* VSb2I2 (R-3m): r2SCAN+rVV10 (on a learned potential's structures, which DFT didn't relax again where its forces were small, with any size correction from that potential's own relaxations) (remark: here with no correction for the supercell's size) I vacancy migration barrier along the lowest-energy path 1.70 eV
* SbI (C2/m): r2SCAN+rVV10 (on a learned potential's structures, which DFT didn't relax again where its forces were small, with any size correction from that potential's own relaxations) I vacancy migration barrier along the lowest-energy path 0.65 eV